CoPd2PtTe6 (space group #148), P = 2 GPa by DFT (r2SCAN) → calculated band gap Eg 0.00 eV